First-principles data

Formula & Space group & System & Functional & Remark & Result \\
\hline
rutile magnesium difluoride & P4_2/mnm & S_F center, best-case growth conditions for incorporation, μ_S = 0 eV and μ_F = -4.09 eV with the elemental standard states as zero & r2SCAN with HSE06 band edges & a lower state may be missing; an unsure finite-size correction; not checked against measurements & defect formation energy of the +5 charge state for E_F at the valence band edge -5.37 eV \\
ZB indium(III) phosphide & - & Cr_i center, best-case growth conditions for incorporation, μ_Cr = -0.4 eV with the elemental standard state as zero & r2SCAN+rVV10 with HSE06 band edges & a lower state may be missing; the defect may not keep this charge in a larger cell; an unsure finite-size correction; not checked against measurements & defect formation energy of the +3 charge state for E_F at the valence band edge 0.95 eV \\
wurtzite cadmium(II) sulfide & P6_3mc & Cu_i center, best-case growth conditions for incorporation, μ_Cu = 0 eV with the elemental standard state as zero & r2SCAN+rVV10 with HSE06 band edges & a lower state may be missing; not checked against measurements & defect formation energy of the +1 charge state for E_F at the valence band edge -0.46 eV; defect formation enthalpy with the Fermi energy at midgap 0.66 eV \\
HfZrO4 (hafnium zirconate) & P-1 & B_i center, ordered alloy, under the most favorable growth conditions for the defect, Δμ_B = -0.18 eV relative to the elemental phase & r2SCAN with HSE06 band edges & a lower state may be missing; not checked against measurements & defect formation energy of the +3 charge state for E_F at the valence band edge -8.02 eV; defect formation energy of the +2 charge state for E_F at the valence band edge -4.00 eV; defect formation energy of the +1 charge state for E_F at the valence band edge -0.50 eV; defect formation energy of the 0 charge state for E_F at the valence band edge 4.15 eV; defect formation energy of the -1 charge state for E_F at the valence band edge 8.90 eV; defect formation enthalpy with the Fermi energy at midgap 0.05 eV \\